Simulation summary

PBEsol + harmonic transition-state theory on rescaled r2SCAN geometries and vibrations run on an extra O atom in amorphous Ti35Si22N43, mean over cells, no tunneling (remark: not checked against measurements; mostly host atoms move at a saddle, so the prefactor is poor; a site's energy may be too low, if the glass itself settled; a most stable site has a host atom moved to another place, and a lower one may have been missed; for H in metallic glasses such barriers are mostly above the measured ones; a learned potential made the glass; may be off by several orders of magnitude) finished: log10 of the diffusivity in m²/s (25 °C) = -40.7, log10 of the diffusivity in m²/s (100 °C) = -33.8, log10 of the diffusivity in m²/s (400 °C) = -21.6
r2SCAN + harmonic transition-state theory run on Al3Ti (space group I4/mmm), interstitial Cl diffusion, along the fastest diffusion direction, in the (001) plane (remark: not checked against measurements; most of the impurity would be trapped at vacancies, so a measured diffusivity would be lower) finished: log10 of the diffusivity in m²/s (100 °C) = -10.4, log10 of the diffusivity in m²/s (400 °C) = -8.6, log10 of the diffusivity in m²/s (800 °C) = -7.8, activation energy of diffusion (Arrhenius slope at 400 °C) = 0.29 eV, log10 of the diffusion prefactor D0 in m²/s (400 °C) = -6.5
r2SCAN + harmonic transition-state theory run on TiSi2 (space group Cmcm), interstitial O diffusion, along [010], the slowest diffusion direction (remark: not checked against measurements; most of the impurity would be trapped at vacancies, so a measured diffusivity would be lower; reaching this path from the most stable site may cost more) finished: log10 of the diffusivity in m²/s (100 °C) = -20.7, log10 of the diffusivity in m²/s (400 °C) = -14.0, log10 of the diffusivity in m²/s (800 °C) = -11.0, activation energy of diffusion (Arrhenius slope at 400 °C) = 1.09 eV, log10 of the diffusion prefactor D0 in m²/s (400 °C) = -5.9
r2SCAN+rVV10 + harmonic transition-state theory on rescaled r2SCAN geometries and vibrations run on Al3Nb (space group I4/mmm), interstitial O diffusion, along the fastest diffusion direction, in the (001) plane (remark: not checked against measurements) finished: log10 of the diffusivity in m²/s (100 °C) = -14.4, log10 of the diffusivity in m²/s (400 °C) = -10.9, log10 of the diffusivity in m²/s (800 °C) = -9.3, activation energy of diffusion (Arrhenius slope at 400 °C) = 0.57 eV, log10 of the diffusion prefactor D0 in m²/s (400 °C) = -6.6
RPBE + harmonic transition-state theory on rescaled r2SCAN geometries and vibrations run on Ru (space group P6_3/mmc), interstitial H diffusion, (001) in-plane diffusion, the slowest direction, tunnelling not included (remark: the same calculation in r2SCAN missed its lab check on activation energies) finished: log10 of the diffusivity in m²/s (100 °C) = -15.5, log10 of the diffusivity in m²/s (400 °C) = -11.3, log10 of the diffusivity in m²/s (800 °C) = -9.3, activation energy of diffusion (Arrhenius slope at 400 °C) = 0.70 eV, log10 of the diffusion prefactor D0 in m²/s (400 °C) = -6.0
PBEsol + harmonic transition-state theory on rescaled r2SCAN geometries and vibrations run on TiAl (space group P4/mmm), H migration by the interstitial mechanism, no tunneling, in the fastest direction, within the (001) plane (remark: not checked against measurements; run without spin, though r2SCAN would give the crystal moments) finished: log10 of the diffusivity in m²/s (100 °C) = -14.1, log10 of the diffusivity in m²/s (400 °C) = -10.6, log10 of the diffusivity in m²/s (800 °C) = -8.9, activation energy of diffusion (Arrhenius slope at 400 °C) = 0.59 eV, log10 of the diffusion prefactor D0 in m²/s (400 °C) = -6.1
PBEsol + harmonic transition-state theory on rescaled r2SCAN geometries and vibrations run on TiSi (space group Pnma), interstitial N diffusion, in the direction of most rapid transport, [010] (remark: not checked against measurements) finished: log10 of the diffusivity in m²/s (100 °C) = -22.8, log10 of the diffusivity in m²/s (400 °C) = -15.6, log10 of the diffusivity in m²/s (800 °C) = -12.2, activation energy of diffusion (Arrhenius slope at 400 °C) = 1.20 eV, log10 of the diffusion prefactor D0 in m²/s (400 °C) = -6.6
r2SCAN + harmonic transition-state theory run on single F atom inserted into amorphous TiSi, neglecting quantum-mechanical tunneling, mean for the set of cells (remark: not checked against measurements; a site's energy may be too low, if the glass itself settled; a most stable site has a host atom moved to another place, and a lower one may have been missed; a saddle's energy may be too low, if the glass itself settled; for H in metallic glasses such barriers are mostly above the measured ones; a learned potential made the glass; may be off by several orders of magnitude) finished: log10 of the diffusivity in m²/s (25 °C) = -39.1, log10 of the diffusivity in m²/s (100 °C) = -32.5, log10 of the diffusivity in m²/s (400 °C) = -20.9
r2SCAN + harmonic transition-state theory run on MoP (space group P-6m2), interstitial H diffusion, without tunneling correction, fastest diffusion direction [001] (remark: not checked against measurements) finished: log10 of the diffusivity in m²/s (100 °C) = -24.5, log10 of the diffusivity in m²/s (400 °C) = -16.2, log10 of the diffusivity in m²/s (800 °C) = -12.3, activation energy of diffusion (Arrhenius slope at 400 °C) = 1.40 eV, log10 of the diffusion prefactor D0 in m²/s (400 °C) = -5.7
r2SCAN+rVV10 + harmonic transition-state theory on rescaled r2SCAN geometries and vibrations run on Ir (space group Fm-3m), interstitial Br diffusion (remark: not checked against measurements; the small cell strains the interstitial, raising its energy; the small cell strains the saddle, raising its energy; most of the impurity would be trapped at vacancies, so a measured diffusivity would be lower) finished: log10 of the diffusivity in m²/s (100 °C) = -24.4, log10 of the diffusivity in m²/s (400 °C) = -16.1, log10 of the diffusivity in m²/s (800 °C) = -12.3, activation energy of diffusion (Arrhenius slope at 400 °C) = 1.37 eV, log10 of the diffusion prefactor D0 in m²/s (400 °C) = -5.9
RPBE + harmonic transition-state theory on rescaled r2SCAN geometries and vibrations run on Nb (space group Im-3m), interstitial O diffusion (remark: the same calculation in r2SCAN missed its lab check on diffusivities) finished: log10 of the diffusivity in m²/s (100 °C) = -19.7, log10 of the diffusivity in m²/s (400 °C) = -14.0, log10 of the diffusivity in m²/s (800 °C) = -11.3, activation energy of diffusion (Arrhenius slope at 400 °C) = 0.96 eV, log10 of the diffusion prefactor D0 in m²/s (400 °C) = -6.8
RPBE + harmonic transition-state theory on rescaled r2SCAN geometries and vibrations run on AlRu (space group Pm-3m), interstitial H diffusion, ignoring quantum-mechanical tunneling (remark: not checked against measurements) finished: log10 of the diffusivity in m²/s (100 °C) = -8.7, log10 of the diffusivity in m²/s (400 °C) = -7.8, log10 of the diffusivity in m²/s (800 °C) = -7.3, activation energy of diffusion (Arrhenius slope at 400 °C) = 0.15 eV, log10 of the diffusion prefactor D0 in m²/s (400 °C) = -6.6
r2SCAN + harmonic transition-state theory on rescaled RPBE geometries and vibrations run on Fe (space group Im-3m), interstitial C diffusion, ferromagnetic state (remark: the same calculation in RPBE missed its lab check on diffusivities; this functional tends to overestimate metals' moments) finished: log10 of the diffusivity in m²/s (100 °C) = -20.3, log10 of the diffusivity in m²/s (400 °C) = -14.3, log10 of the diffusivity in m²/s (800 °C) = -11.5, activation energy of diffusion (Arrhenius slope at 400 °C) = 1.00 eV, log10 of the diffusion prefactor D0 in m²/s (400 °C) = -6.8
r2SCAN + harmonic transition-state theory run on Ni2Al3 (space group P-3m1), O migration by the interstitial mechanism, in the slowest direction, along [001] (remark: not checked against measurements; a lower path may have been missed; reaching this path from the most stable site may cost more) finished: log10 of the diffusivity in m²/s (100 °C) = -51.7, log10 of the diffusivity in m²/s (400 °C) = -31.5, log10 of the diffusivity in m²/s (800 °C) = -22.1, activation energy of diffusion (Arrhenius slope at 400 °C) = 3.36 eV, log10 of the diffusion prefactor D0 in m²/s (400 °C) = -6.3
RPBE + harmonic transition-state theory on rescaled r2SCAN geometries and vibrations run on Ti2AlC (space group P63/mmc), B migration by the interstitial mechanism, in the slowest direction, along [001] (remark: not checked against measurements) finished: log10 of the diffusivity in m²/s (100 °C) = -42.3, log10 of the diffusivity in m²/s (400 °C) = -26.2, log10 of the diffusivity in m²/s (800 °C) = -18.7, activation energy of diffusion (Arrhenius slope at 400 °C) = 2.67 eV, log10 of the diffusion prefactor D0 in m²/s (400 °C) = -6.1
RPBE + harmonic transition-state theory on rescaled r2SCAN geometries and vibrations run on CuAl2 (space group I4/mcm), N migration by the interstitial mechanism, in the fastest direction, along [001] (remark: not checked against measurements) finished: log10 of the diffusivity in m²/s (100 °C) = -25.9, log10 of the diffusivity in m²/s (400 °C) = -16.9, log10 of the diffusivity in m²/s (800 °C) = -12.7, activation energy of diffusion (Arrhenius slope at 400 °C) = 1.50 eV, log10 of the diffusion prefactor D0 in m²/s (400 °C) = -5.7
RPBE + harmonic transition-state theory on rescaled r2SCAN geometries and vibrations run on single O atom inserted into amorphous Ta75Si25, neglecting quantum-mechanical tunneling, mean for the set of cells (remark: not checked against measurements; the glass itself settled at a site, which makes this unsure; for H in metallic glasses such barriers are mostly above the measured ones; a learned potential made the glass; may be off by several orders of magnitude) finished: log10 of the diffusivity in m²/s (25 °C) = -37.1, log10 of the diffusivity in m²/s (100 °C) = -31.0, log10 of the diffusivity in m²/s (400 °C) = -20.1
RPBE + harmonic transition-state theory on rescaled r2SCAN geometries and vibrations run on single F atom inserted into amorphous TaN, neglecting quantum-mechanical tunneling, mean for the set of cells (remark: not checked against measurements; an unconverged hop may be higher; leaves out a cell with no converged saddle; for H in metallic glasses such barriers are mostly above the measured ones; a learned potential made the glass; may be off by several orders of magnitude) finished: log10 of the diffusivity in m²/s (25 °C) = -52.2, log10 of the diffusivity in m²/s (100 °C) = -43.1, log10 of the diffusivity in m²/s (400 °C) = -26.8
PBEsol + harmonic transition-state theory on rescaled r2SCAN geometries and vibrations run on Al3Ru2 (space group I4/mmm), interstitial Cl diffusion, along the fastest diffusion direction, in the (001) plane (remark: not checked against measurements; most of the impurity would be trapped at vacancies, so a measured diffusivity would be lower; reaching this path from the most stable site may cost more) finished: log10 of the diffusivity in m²/s (100 °C) = -28.2, log10 of the diffusivity in m²/s (400 °C) = -18.4, log10 of the diffusivity in m²/s (800 °C) = -13.9, activation energy of diffusion (Arrhenius slope at 400 °C) = 1.62 eV, log10 of the diffusion prefactor D0 in m²/s (400 °C) = -6.2
PBEsol + harmonic transition-state theory on rescaled r2SCAN geometries and vibrations run on Ti2N (space group P42/mnm), C migration by the interstitial mechanism, at rest C takes a site of N and pushes that atom out, in the fastest direction, along [001] (remark: not checked against measurements; the lowest interstitial has a host atom off its site, which may take a high barrier to reach; in the undisturbed crystal it would dissolve less, bind to vacancies much more strongly and perhaps move faster; reaching this path from the most stable site may cost more) finished: log10 of the diffusivity in m²/s (100 °C) = -18.6, log10 of the diffusivity in m²/s (400 °C) = -13.6, log10 of the diffusivity in m²/s (800 °C) = -11.3, activation energy of diffusion (Arrhenius slope at 400 °C) = 0.84 eV, log10 of the diffusion prefactor D0 in m²/s (400 °C) = -7.3
RPBE + harmonic transition-state theory on rescaled r2SCAN geometries and vibrations run on AlCo (space group Pm-3m), interstitial Cl diffusion (remark: not checked against measurements; run without spin, though r2SCAN would give the crystal moments; the small cell strains the interstitial, raising its energy; the small cell strains the saddle, raising its energy; most of the impurity would be trapped at vacancies, so a measured diffusivity would be lower) finished: log10 of the diffusivity in m²/s (100 °C) = -10.6, log10 of the diffusivity in m²/s (400 °C) = -9.0, log10 of the diffusivity in m²/s (800 °C) = -8.3, activation energy of diffusion (Arrhenius slope at 400 °C) = 0.26 eV, log10 of the diffusion prefactor D0 in m²/s (400 °C) = -7.0
PBEsol + harmonic transition-state theory on rescaled r2SCAN geometries and vibrations run on AlRh (space group Pm-3m), interstitial C diffusion (remark: not checked against measurements) finished: log10 of the diffusivity in m²/s (100 °C) = -11.9, log10 of the diffusivity in m²/s (400 °C) = -9.5, log10 of the diffusivity in m²/s (800 °C) = -8.3, activation energy of diffusion (Arrhenius slope at 400 °C) = 0.42 eV, log10 of the diffusion prefactor D0 in m²/s (400 °C) = -6.3
r2SCAN + harmonic transition-state theory run on RhSi (space group Pnma), B migration by the interstitial mechanism, in the slowest direction, along [010] (remark: not checked against measurements) finished: log10 of the diffusivity in m²/s (100 °C) = -26.6, log10 of the diffusivity in m²/s (400 °C) = -17.6, log10 of the diffusivity in m²/s (800 °C) = -13.4, activation energy of diffusion (Arrhenius slope at 400 °C) = 1.50 eV, log10 of the diffusion prefactor D0 in m²/s (400 °C) = -6.3
r2SCAN+rVV10 + harmonic transition-state theory on rescaled r2SCAN geometries and vibrations run on Nb2N (space group P-31m), interstitial H diffusion, without tunneling correction, fastest direction, parallel to the (001) plane (remark: not checked against measurements; reaching this path from the most stable site may cost more) finished: log10 of the diffusivity in m²/s (100 °C) = -14.5, log10 of the diffusivity in m²/s (400 °C) = -10.8, log10 of the diffusivity in m²/s (800 °C) = -9.2, activation energy of diffusion (Arrhenius slope at 400 °C) = 0.60 eV, log10 of the diffusion prefactor D0 in m²/s (400 °C) = -6.4